Computed values

- clean Cu(111), surface Cu atom (bonded to 9 Cu, and to Cu of the adsorbate; level with the adsorbate-free surface's top heavy atom; one of 3 alike) beside the adsorbed product of the step Cu(acac)2 → Cu(acac)* + acac*, surface coverage 1.14 nm⁻²: r2SCAN ΔSCF on r2SCAN+rVV10 geometries (remark: its lab check passed, but had no case like this; the product may have lower forms) core-level Cu 2p3/2 binding energy (from the Fermi level, calibrated to one measured line) 932.63 eV, core-level Cu 2p3/2 binding-energy shift (relative to the substrate's own line) -0.17 eV, initial-state part of the Cu 2p3/2 shift (relative to the substrate's own line) -0.24 eV, final-state (screening) part of the Cu 2p3/2 shift (relative to the substrate's own line) 0.07 eV